Simulation summary

We ran GAM on a B atom occupying a C lattice site (B(C)) (next to 3 Hf and 3 Zr) in Hf3ZrC2N2 in R3m (1 of 8 replaced) and found that its average DOS within approximately ±0.4 eV of the Fermi level is 0.230 states/eV per atom.

When BaNi2Ga2 in Cmcm is calculated with r²SCAN+SOC, the average DOS within approximately ±0.4 eV of the Fermi level is 0.600 states/eV per atom.

When Ru4IrNiAl6 in P4mm is calculated with optPBE-vdW, the average DOS within approximately ±0.4 eV of the Fermi level is 0.531 states/eV per atom.

We ran r²SCAN+SOC on a Mg atom occupying an Ag lattice site (Mg(Ag)) (4-fold site) in Sr2Ag3ZnAl4 in C222 (1 of 9 replaced) and found that its average DOS within approximately ±0.4 eV of the Fermi level is 0.435 states/eV per atom.

We ran GGA-PBEsol on a Ni atom occupying a Mn lattice site (Ni(Mn)) (next to 1 Co, 8 Fe and 5 Mn) in MnFeCoPt in P4mm (doped with 8.33% nickel) and found that its average DOS within approximately ±0.4 eV of the Fermi level is 1.206 states/eV per atom, its DOS spin polarization near EF is -3.21 %, its net μ_spin per cell is 78.69 μ_B and its largest on-site spin moment is 2.958 μ_B.

When Ga2SnBi2 in I4/mmm is calculated with LDA, the average DOS within approximately ±0.4 eV of the Fermi level is 0.536 states/eV per atom.

We ran EV93 on a Ga atom occupying a Ge lattice site (Ga(Ge)) in Ca2PtGe3 in P6/mmm (1 of 12 replaced) and found that its average DOS within approximately ±0.4 eV of the Fermi level is 0.311 states/eV per atom.

We ran HISS on a neutral W-on-Mo antisite in WMo3 in Pm-3n (32-atom cell) and found that its average DOS within approximately ±0.4 eV of the Fermi level is 0.341 states/eV per atom.

When β1-Cu3Al in Fm-3m is calculated with HSE12s, the average DOS within approximately ±0.4 eV of the Fermi level is 0.224 states/eV per atom.

When a neutral Bi-on-Ag antisite in AgCuIn2Bi2 in F222 (36-atom cell) is calculated with r²SCAN+rVV10, the average DOS within approximately ±0.4 eV of the Fermi level is 0.361 states/eV per atom.

When a neutral vacancy on the Ru sublattice (V(Ru)) (site 1 of 3) in TiRu5Al4 in P4/mmm (cell size N_atoms = 40) is calculated with r²SCAN (remark: doubtful), the average DOS within approximately ±0.4 eV of the Fermi level is 0.589 states/eV per atom.

We ran HSE06 on Ti2NbAl9 in Immm and found that its average DOS within approximately ±0.4 eV of the Fermi level is 0.288 states/eV per atom.

When Sr2Pd4ZnP3 in P-4m2 is calculated with vdW-DF3-opt1, the average DOS within approximately ±0.4 eV of the Fermi level is 0.473 states/eV per atom.

When a neutral Rh antisite on the Ti site (Rh(Ti)) (next to 7 Rh and 1 Ti) in Ti4Rh3 in R-3 (cell size N_atoms = 28) is calculated with GGA-PBEsol, the average DOS within approximately ±0.4 eV of the Fermi level is 0.980 states/eV per atom.

When a Sc atom occupying a Zr lattice site (Sc(Zr)) in ZrTiPd in P4/nmm (1 of 8 replaced) is calculated with TASK, the average DOS within approximately ±0.4 eV of the Fermi level is 0.692 states/eV per atom.

We ran GGA-PBEsol on a Na atom occupying a Bi lattice site (Na(Bi)) in anti-ThCr2Si2-type La2BiO2 (1 of 5 replaced) and found that its average DOS within approximately ±0.4 eV of the Fermi level is 0.187 states/eV per atom.